Calculated properties

With r2SCAN, we obtain for MgRu$_{2}$O$_{6}$ (No. 136) a density of 5.60 g/cm³, an energy above competing phases of -67 meV/atom and a cohesive energy of 5.01 eV/atom.
With r2SCAN, we obtain for Cu$_{2}$BeGeTe$_{4}$ (No. 82) a density of 5.82 g/cm³, an energy above competing phases of 9 meV/atom and a cohesive energy of 3.27 eV/atom.